Computed values

Ti2WFe3 (space group P4/mmm) was studied in BEEF-vdW, where its D(E) averaged from about 0.2 eV below to about 0.2 eV above E_F equals 0.638 states/eV per atom, its degree of spin polarisation around E_F equals 54.00 % and its maximum local spin moment equals 1.196 μ_B.
Within vdW-DF3-opt2, CoIn8 (space group P-62m) is found to have a D(E) averaged from about 0.2 eV below to about 0.2 eV above E_F of 0.466 states/eV per atom.
hexagonal Ba6GaBiSb (space group P-6) was studied in HSE12s, where its D(E) averaged from about 0.2 eV below to about 0.2 eV above E_F equals 0.862 states/eV per atom.
Within HISS, orthorhombic Sr2InBi5 (space group Cmmm) ([100]–[010] shear strain: +4.5%) (remark: doubtful: it relaxed to a cell whose proportions differ from the given one's by over 8%) is found to have a D(E) averaged from about 0.2 eV below to about 0.2 eV above E_F of 0.409 states/eV per atom, an elastic strain energy of 6.197 meV per atom and a shear stress of 1.428 GPa.
alpha-Ta2C (space group P-3m1) was studied in TPSS, where its D(E) averaged from about 0.2 eV below to about 0.2 eV above E_F equals 0.236 states/eV per atom and its ⟨v_F⟩ equals 4.572 10⁵ m/s.
tetragonal PbGa2 (space group I4/mmm) was studied in DFT-LDA, where its D(E) averaged from about 0.2 eV below to about 0.2 eV above E_F equals 0.472 states/eV per atom.
trigonal YSc2S3 (space group P-3m1) (under uniaxial strain of -3% in the [11-20] direction) was studied in HSE06 hybrid DFT, where its D(E) averaged from about 0.2 eV below to about 0.2 eV above E_F equals 0.379 states/eV per atom.
SbSe (space group Imm2) (-1.5% biaxial strain in the (010) plane) was studied in LAK, where its D(E) averaged from about 0.2 eV below to about 0.2 eV above E_F equals 0.047 states/eV per atom.
hexagonal Hf6VSb2 (space group P-62m) was studied in GGA-PBEsol, where its D(E) averaged from about 0.2 eV below to about 0.2 eV above E_F equals 0.757 states/eV per atom.
Within DFT-LDA, monoclinic WSn2S6 (space group C2/m) (under uniaxial strain of +1% in the [010] direction) is found to have a D(E) averaged from about 0.2 eV below to about 0.2 eV above E_F of 0.502 states/eV per atom.
hexagonal NbIr3 (space group P6_3/mmc) was studied in rSCAN, where its D(E) averaged from about 0.2 eV below to about 0.2 eV above E_F equals 0.362 states/eV per atom.
Within mBEEF, a two-dimensional (2D) nanosheet of Nb2S3Te is found to have a D(E) averaged from about 0.2 eV below to about 0.2 eV above E_F of 0.734 states/eV per atom.
tetragonal Mn2Ir2Co2GaSi (space group P-4m2) was studied in HSE06 hybrid DFT, where its D(E) averaged from about 0.2 eV below to about 0.2 eV above E_F equals 0.234 states/eV per atom, its degree of spin polarisation around E_F equals 11.47 % and its maximum local spin moment equals 3.786 μ_B.
Ti2Co7 (space group Fmmm) was studied in GGA-PBEsol, where its D(E) averaged from about 0.2 eV below to about 0.2 eV above E_F equals 1.361 states/eV per atom, its degree of spin polarisation around E_F equals -53.01 %, its Voigt–Reuss–Hill shear modulus equals 72.41 GPa, its Young's modulus (Voigt–Reuss–Hill average) equals 195.1 GPa, its maximum local spin moment equals 1.311 μ_B and its Hill-averaged Poisson ratio equals 0.347.
Within optB88-vdW, tetragonal Cu3AsTe4 (space group I-42m) ([110]–[001] shear strain: +3%) is found to have a D(E) averaged from about 0.2 eV below to about 0.2 eV above E_F of 0.502 states/eV per atom, an elastic strain energy of 1.639 meV per atom and a shear stress of 0.634 GPa.
Within WC, BaCdIn (space group C2/m) is found to have a D(E) averaged from about 0.2 eV below to about 0.2 eV above E_F of 0.680 states/eV per atom.
Within DFT-LDA, cubic CoPd7 (space group Fm-3m) is found to have a D(E) averaged from about 0.2 eV below to about 0.2 eV above E_F of 1.761 states/eV per atom, a degree of spin polarisation around E_F of -47.52 % and a maximum local spin moment of 2.085 μ_B.
Within SOGGA, a two-dimensional (2D) nanosheet of WSnSeS3 is found to have a D(E) averaged from about 0.2 eV below to about 0.2 eV above E_F of 0.228 states/eV per atom.
tetragonal Nb6WPd (space group I4/mmm) was studied in GGA-PBEsol, where its D(E) averaged from about 0.2 eV below to about 0.2 eV above E_F equals 0.762 states/eV per atom, its Voigt–Reuss–Hill shear modulus equals 67.29 GPa, its Young's modulus (Voigt–Reuss–Hill average) equals 182.1 GPa, its second-order elastic constant C11 equals 308.6 GPa, its second-order elastic constant C12 equals 163.1 GPa and its second-order elastic constant C13 equals 153.1 GPa.
Within GGA-PBEsol, tetragonal TaNi2Si2 (space group I4/mmm) is found to have a D(E) averaged from about 0.2 eV below to about 0.2 eV above E_F of 0.489 states/eV per atom, a Voigt–Reuss–Hill shear modulus of 83.75 GPa, a Young's modulus (Voigt–Reuss–Hill average) of 222.7 GPa, a second-order elastic constant C11 of 283.9 GPa, a second-order elastic constant C12 of 186.2 GPa and a second-order elastic constant C13 of 171.9 GPa.
Within MS-PBEl, hexagonal Zr2CoAs2 (space group P6_3/mmc) is found to have a D(E) averaged from about 0.2 eV below to about 0.2 eV above E_F of 0.254 states/eV per atom and a maximum local spin moment of 0.851 μ_B.
Within GW (G₀W₀@PBEsol), TiRh2Al (space group Fm-3m) is found to have a D(E) averaged from about 0.2 eV below to about 0.2 eV above E_F of 0.779 states/eV per atom and a ⟨v_F⟩ of 2.920 10⁵ m/s.
Within GGA-PBEsol, rhombohedral KAg3S2 (space group R-3m) is found to have a D(E) averaged from about 0.2 eV below to about 0.2 eV above E_F of 0.088 states/eV per atom.
Within WC, rhombohedral SrPdCuZn (space group R3m) is found to have a D(E) averaged from about 0.2 eV below to about 0.2 eV above E_F of 0.413 states/eV per atom and a ⟨v_F⟩ of 6.542 10⁵ m/s.